Computed values

- Ta₂WMo₂Si₃ in C2/c, neutral Mo_Si (next to 4 Mo, 2 Si and 4 Ta), 32-atom cell: r2SCAN meta-GGA average outward movement of the atoms coordinating the defect site 0.039 angstrom, maximum host-atom displacement Δr_max 0.069 angstrom
- SmCo₂B₂ in I4/mmm: HSE06 hybrid DFT magnetic moment 1.05 Bohr magnetons per atom
- Hf₂Sb(001) surface in I4/mmm, 14.2 Å film: HSE06 hybrid DFT work function Φ 4.19 eV
- PtAl4Si in P4/mmm, neutral Si vacancy, 24-atom cell, from the pure elements: optB88-vdW (remark: doubtful: it includes the strain energy of another functional's geometry) formation energy E_f 0.53 eV
- tetragonal calcium tungstate, Sb_W, 25% Sb: LAK calculated largest gap near E_F 4.368 eV, calculated electronic gap between occupied and empty levels 0.000 eV
- MnV₂WO₈ in Cmmm: r2SCAN meta-GGA calculated bandgap 0.00 eV
- ilmenite zinc metastannate, Cu_Sn, 1 in 8: vdW-DF-C09 (remark: doubtful: it includes the strain energy of another functional's geometry) energy of substitution 4.76 eV
- CaAu₄Cd₂(100) surface in I4/mmm, 3.5 Å film: r2SCAN+SOC (remark: doubtful: it includes the strain energy of another functional's geometry) specific surface energy 1.11 J m⁻²
- EuCu₂Al in C2/m: GGA-PBEsol compression modulus 61 GPa
- Ta₂NbVW₂Mo₂ in Cmcm: r2SCAN meta-GGA ρ 13.63 g/cc, average nearest-neighbour interatomic distance 2.746 angstrom, lattice parameter along the a axis 6.380 angstrom, length of lattice vector b 12.76 angstrom, unit-cell edge length c 6.377 angstrom, mean Nb–neighbor distance (8 nearest neighbors) 2.750 angstrom
- YTi2Ir2 in I4/mmm: SevenNet-l3i5 (machine-learned potential) (remark: doubtful: it relaxed to a cell whose proportions differ from the given one's by over 8%) E_f -0.77 eV per atom
- Zr₅N₂ in P1̄, neutral Va_N, 28-atom cell: r2SCAN meta-GGA average DOS within approximately ±0.4 eV of the Fermi level 0.697 states/eV per atom
- NbV4Pt5 in P4/mmm, (101) surface, 10.7 Å film: SOGGA calculated bandgap 0.00 eV
- Pb₂CdSTe₂(101̄0) surface in P3̄m1, 11.3 Å film: r2SCAN+rVV10 E_vac − E_CBM 4.21 eV
- SrHg₂In₂(100) surface in I4/mmm, 4.6 Å film: r2SCAN meta-GGA specific surface energy 0.61 J m⁻²
- ZrTeHI in R3m, 2D form, 4 layers: r2SCAN+D3(BJ) cleaving energy 0.51 J m⁻²